First-principles data

compound	case	method	magnetic moment within the Pt's atomic spheres (at 163.2 fs) [μB]	magnetic moment within the Pt's atomic spheres (at 206.59 fs) [μB]	magnetic moment within the Pt's atomic spheres (at 263.84 fs) [μB]
bare Pt(111)	recoil ejection of Pt from the surface, kick 25° from the outward normal at a random open azimuth to the Pt atom, which has 9 Pt-Pt bonds to the surface and is outermost, 0.80 nm² cell at 0 K, one trajectory after a recoil of 10.52 eV	r²SCAN molecular dynamics	1.30	1.46	1.52